- (111) Ba2OsH6 surface (Fm-3m), 18.4 Å slab: r2SCAN calculated band gap 2.03 eV
- In2Al (Fddd), (010) surface, 4.8 Å film: HSE06 calculated band gap 0.00 eV
- (010) ordered In0.8Ga0.2P0.8As0.2 surface (Imm2), 4.1 Å slab: HSE06 calculated band gap 2.06 eV
- Nd2Ni2Al (Immm): HSE06 calculated band gap 0.00 eV